Computed values

With r²SCAN+rVV10, we obtain for BeNiF₆ (space group P2₁/c) a heat of formation of -2.32 eV per atom.

With r2SCAN meta-GGA, we obtain for RuOs (space group P-6m2) a calculated band-gap energy of 0.00 eV.

Calculations on Cu₂MgGeSe₄ (space group I-42m) with r2SCAN meta-GGA yield an average volume per atom of 22.6 Å^3/atom.

Calculations on Ti3NbN4 (space group Pm-3m) with r2SCAN meta-GGA yield a volumetric mass density of 6.18 g/cm3, a decomposition energy ΔEd (compound minus competing phases) of 61 meV/atom, an atomization energy per atom of 6.68 eV per atom and an electronic density of states at the Fermi level N(EF) of 0.43 per eV per atom.

With r2SCAN meta-GGA, we obtain for Ni₆Rh₃Sb₇Te₅ (space group P31m) a magnetic moment per atom of 0.00 μB per atom.

When GeSeS (β) is measured, the density is 3.6 g/cm³ (phase obtained by shock compression). Calculations on GeSeS (space group P2₁/c) with r²SCAN+D4 yield a volumetric mass density of 3.83 g/cm3.

With r2SCAN meta-GGA, we obtain for KAlW2O8 (space group P-3m1) a volumetric mass density of 4.96 g/cm3, a decomposition energy ΔEd (compound minus competing phases) of 11 meV/atom and an atomization energy per atom of 6.15 eV per atom.

With r²SCAN+rVV10, we obtain for K₆NaCu₇Te₇ (space group P6₃/m) an incompressibility of 35 GPa.

With r2SCAN meta-GGA, we obtain for the (110) surface of SrNi₂B₂C (space group I4/mmm) (no spin) a vacuum work function of 3.33 eV.

With HSE06 hybrid DFT, we obtain for NaLi₄Mg₄Zn₆Al₅Te₂₀ (space group I-4) a bandgap calculated with spin–orbit coupling (SOC) of 2.44 eV.

Calculations on SrCaSb (space group I4/mmm) with r²SCAN+rVV10 yield an average volume per atom of 34.1 Å^3/atom.

With r²SCAN+rVV10, we obtain for CsPrTe₂ (space group R-3m) an average volume per atom of 41.9 Å^3/atom.